We ran PBEsol on monoclinic Ni2AgCu3 [Pm] ((001) plane strained biaxially by +1.2%) and found that its D(E) averaged from about 0.2 eV below to about 0.2 eV above EF is 0.639 states/eV per atom, its strain energy Es is 3.080 meV/atom and its average in-plane stress (σxx + σyy)/2 (tensile > 0) is 3.620 GPa.

We ran PBEsol on SrCaAl2O6 [P4/mmm] and found that its D(E) averaged from about 0.2 eV below to about 0.2 eV above EF is 0.625 states/eV per atom.

When tetragonal ordered InSb0.5P0.5 [P4mm] is calculated with r2SCAN+rVV10 (remark: doubtful), the D(E) averaged from about 0.2 eV below to about 0.2 eV above EF is 0.196 states/eV per atom.

We ran r²SCAN on hexagonal PtAl [P-6m2] and found that its D(E) averaged from about 0.2 eV below to about 0.2 eV above EF is 0.237 states/eV per atom and its Fermi-surface average of vF is 10.17 10⁵ m/s.

We ran r²SCAN on cubic Zr6NiZn [Pm-3] and found that its D(E) averaged from about 0.2 eV below to about 0.2 eV above EF is 1.186 states/eV per atom.

When orthorhombic TaMo6 [Fmmm] (+1% uniaxial strain parallel to [010]) is calculated with PBE, the D(E) averaged from about 0.2 eV below to about 0.2 eV above EF is 0.540 states/eV per atom and the axial stress under uniaxial loading (tensile positive) is 2.796 GPa.

We ran rSCAN on TaNiAl2 [I-4m2] and found that its D(E) averaged from about 0.2 eV below to about 0.2 eV above EF is 0.716 states/eV per atom and its Fermi-surface average of vF is 3.389 10⁵ m/s.

We ran optB88-vdW on PdNiSi2 [P4mm] (at 4.5 GPa) and found that its D(E) averaged from about 0.2 eV below to about 0.2 eV above EF is 0.274 states/eV per atom and its Fermi-surface average of vF is 6.536 10⁵ m/s.